Computed values

an isolated pair of neutral Sn and Pb atoms, lowest electronic state found; scalar-relativistic r2SCAN; ε_HOMO(R = 1.5 Å): -6.03 eV; ε_HOMO(R = 1.6 Å): -5.85 eV; ε_HOMO(R = 1.8 Å): -5.53 eV; ε_HOMO(R = 2 Å): -5.26 eV; ε_HOMO(R = 2.2 Å): -4.89 eV; ε_HOMO(R = 2.4 Å): -4.62 eV
pair of neutral Hf and Bi atoms in vacuum, lowest-energy electronic state found; scalar-relativistic r2SCAN; ε_HOMO(R = 1 Å): -4.09 eV; ε_HOMO(R = 1.1 Å): -4.94 eV; ε_HOMO(R = 1.2 Å): -5.06 eV; ε_HOMO(R = 1.3 Å): -4.79 eV; ε_HOMO(R = 1.4 Å): -4.12 eV; ε_HOMO(R = 1.5 Å): -4.43 eV
an isolated pair of neutral Rb and W atoms, lowest electronic state found; scalar-relativistic r2SCAN; ε_HOMO(R = 2.4 Å): -3.23 eV; ε_HOMO(R = 2.6 Å): -3.13 eV; ε_HOMO(R = 2.8 Å): -3.07 eV
pair of neutral Cs and Lu atoms in vacuum, lowest-energy electronic state found; scalar-relativistic r2SCAN; ε_HOMO(R = 1.5 Å): -3.00 eV; ε_HOMO(R = 1.6 Å): -2.65 eV; ε_HOMO(R = 1.8 Å): -2.69 eV; ε_HOMO(R = 2 Å): -2.60 eV; ε_HOMO(R = 2.2 Å): -2.54 eV; ε_HOMO(R = 2.4 Å): -2.56 eV
pair of neutral Mn and Rb atoms in vacuum, lowest-energy electronic state found; scalar-relativistic r2SCAN; ε_HOMO(R = 0.25 Å): -5.22 eV; ε_HOMO(R = 0.3 Å): -5.70 eV; ε_HOMO(R = 0.35 Å): -3.68 eV; ε_HOMO(R = 0.4 Å): -3.98 eV; ε_HOMO(R = 0.45 Å): -4.63 eV; ε_HOMO(R = 0.5 Å): -4.20 eV
an isolated pair of neutral Kr atoms, lowest electronic state found; scalar-relativistic r2SCAN; ε_HOMO(R = 0.7 Å): -3.67 eV; ε_HOMO(R = 0.8 Å): -2.97 eV; ε_HOMO(R = 0.9 Å): -2.31 eV; ε_HOMO(R = 1 Å): -1.70 eV; ε_HOMO(R = 1.1 Å): -2.57 eV; ε_HOMO(R = 1.2 Å): -2.09 eV
an isolated pair of neutral F and W atoms, lowest electronic state found; scalar-relativistic r2SCAN; ε_HOMO(R = 0.5 Å): -3.01 eV; ε_HOMO(R = 0.6 Å): -2.84 eV; ε_HOMO(R = 0.7 Å): -3.30 eV; ε_HOMO(R = 0.8 Å): -3.64 eV; ε_HOMO(R = 0.9 Å): -4.03 eV; ε_HOMO(R = 1 Å): -4.22 eV
pair of neutral O and K atoms in vacuum, lowest-energy electronic state found; scalar-relativistic r2SCAN; ε_HOMO(R = 0.1 Å): -2.91 eV; ε_HOMO(R = 0.125 Å): -2.23 eV; ε_HOMO(R = 0.15 Å): -1.98 eV; ε_HOMO(R = 0.2 Å): -2.11 eV; ε_HOMO(R = 0.25 Å): -2.42 eV; ε_HOMO(R = 0.3 Å): -2.52 eV
pair of neutral Cu and La atoms in vacuum, lowest-energy electronic state found; scalar-relativistic r2SCAN; ε_HOMO(R = 0.7 Å): -3.19 eV; ε_HOMO(R = 0.8 Å): -2.99 eV; ε_HOMO(R = 0.9 Å): -3.17 eV; ε_HOMO(R = 1 Å): -3.33 eV; ε_HOMO(R = 1.1 Å): -3.47 eV; ε_HOMO(R = 1.2 Å): -3.55 eV
pair of neutral H and Cd atoms in vacuum, lowest-energy electronic state found; scalar-relativistic r2SCAN; ε_HOMO(R = 1.2 Å): -4.11 eV; ε_HOMO(R = 1.3 Å): -4.24 eV; ε_HOMO(R = 1.4 Å): -4.37 eV; ε_HOMO(R = 1.5 Å): -4.50 eV
an isolated pair of neutral F and Sc atoms, lowest electronic state found; scalar-relativistic r2SCAN; ε_HOMO(R = 0.125 Å): -4.40 eV; ε_HOMO(R = 0.15 Å): -4.64 eV; ε_HOMO(R = 0.2 Å): -4.89 eV; ε_HOMO(R = 0.25 Å): -5.03 eV; ε_HOMO(R = 0.3 Å): -4.15 eV; ε_HOMO(R = 0.35 Å): -2.47 eV
pair of neutral Cs and Re atoms in vacuum, lowest-energy electronic state found; scalar-relativistic r2SCAN; ε_HOMO(R = 0.9 Å): -4.91 eV; ε_HOMO(R = 1 Å): -4.93 eV; ε_HOMO(R = 1.1 Å): -4.92 eV; ε_HOMO(R = 1.2 Å): -4.52 eV; ε_HOMO(R = 1.3 Å): -5.04 eV; ε_HOMO(R = 1.4 Å): -4.37 eV
pair of neutral C and Hg atoms in vacuum, lowest-energy electronic state found; scalar-relativistic r2SCAN; ε_HOMO(R = 1.8 Å): -5.75 eV; ε_HOMO(R = 2 Å): -5.73 eV
an isolated pair of neutral He and Sr atoms, lowest electronic state found; scalar-relativistic r2SCAN; ε_HOMO(R = 0.07 Å): -3.21 eV; ε_HOMO(R = 0.1 Å): -3.09 eV; ε_HOMO(R = 0.125 Å): -3.55 eV; ε_HOMO(R = 0.15 Å): -3.54 eV; ε_HOMO(R = 0.2 Å): -3.74 eV; ε_HOMO(R = 0.25 Å): -3.89 eV
pair of neutral C and Sb atoms in vacuum, lowest-energy electronic state found; scalar-relativistic r2SCAN; ε_HOMO(R = 0.5 Å): -2.91 eV; ε_HOMO(R = 0.6 Å): -2.44 eV; ε_HOMO(R = 0.7 Å): -2.03 eV; ε_HOMO(R = 0.8 Å): -1.63 eV; ε_HOMO(R = 0.9 Å): -2.01 eV; ε_HOMO(R = 1 Å): -2.74 eV
pair of neutral Li and In atoms in vacuum, lowest-energy electronic state found; scalar-relativistic r2SCAN; ε_HOMO(R = 2.4 Å): -3.12 eV
pair of neutral Al and Cr atoms in vacuum, lowest-energy electronic state found; scalar-relativistic r2SCAN; ε_HOMO(R = 1.6 Å): -3.55 eV; ε_HOMO(R = 1.8 Å): -3.94 eV; ε_HOMO(R = 2 Å): -3.63 eV; ε_HOMO(R = 2.2 Å): -3.43 eV; ε_HOMO(R = 2.4 Å): -3.65 eV
pair of neutral Fe and Xe atoms in vacuum, lowest-energy electronic state found; scalar-relativistic r2SCAN; ε_HOMO(R = 2.2 Å): -3.76 eV; ε_HOMO(R = 2.4 Å): -3.62 eV; ε_HOMO(R = 2.6 Å): -3.62 eV; ε_HOMO(R = 2.8 Å): -3.75 eV; ε_HOMO(R = 3 Å): -3.90 eV; ε_HOMO(R = 3.25 Å): -4.07 eV
pair of neutral S and As atoms in vacuum, lowest-energy electronic state found; scalar-relativistic r2SCAN; ε_HOMO(R = 0.2 Å): -4.34 eV; ε_HOMO(R = 0.25 Å): -4.51 eV; ε_HOMO(R = 0.3 Å): -4.53 eV; ε_HOMO(R = 0.35 Å): -4.39 eV; ε_HOMO(R = 0.4 Å): -3.11 eV; ε_HOMO(R = 0.45 Å): -2.82 eV
pair of neutral La and Bi atoms in vacuum, lowest-energy electronic state found; scalar-relativistic r2SCAN; ε_HOMO(R = 2.6 Å): -3.71 eV
pair of neutral Si and Y atoms in vacuum, lowest-energy electronic state found; scalar-relativistic r2SCAN; ε_HOMO(R = 0.2 Å): -1.47 eV; ε_HOMO(R = 0.25 Å): -5.68 eV; ε_HOMO(R = 0.3 Å): -4.80 eV; ε_HOMO(R = 0.35 Å): -3.94 eV; ε_HOMO(R = 0.4 Å): -3.31 eV; ε_HOMO(R = 0.45 Å): -2.69 eV
pair of neutral Ga and Ba atoms in vacuum, lowest-energy electronic state found; scalar-relativistic r2SCAN; ε_HOMO(R = 2.2 Å): -2.27 eV; ε_HOMO(R = 2.4 Å): -2.87 eV; ε_HOMO(R = 2.6 Å): -3.03 eV
pair of neutral Sn and La atoms in vacuum, lowest-energy electronic state found; scalar-relativistic r2SCAN; ε_HOMO(R = 0.35 Å): -3.39 eV; ε_HOMO(R = 0.4 Å): -2.73 eV; ε_HOMO(R = 0.45 Å): -3.07 eV; ε_HOMO(R = 0.5 Å): -5.18 eV; ε_HOMO(R = 0.6 Å): -4.95 eV; ε_HOMO(R = 0.7 Å): -4.42 eV
pair of neutral Na and W atoms in vacuum, lowest-energy electronic state found; scalar-relativistic r2SCAN; ε_HOMO(R = 2 Å): -3.88 eV; ε_HOMO(R = 2.2 Å): -3.80 eV; ε_HOMO(R = 2.4 Å): -3.74 eV; ε_HOMO(R = 2.6 Å): -3.63 eV